First-principles data

r2SCAN meta-GGA predicts that orthorhombic ZnTaNbN4 in Imma has a formation energy from the elements of -0.92 eV/atom.
HSE06+D3(BJ) gives orthorhombic TaMoS2Se2 in Pmc21 (remark: doubtful: it includes the strain energy of another functional's geometry) a formation energy from the elements of -0.97 eV/atom.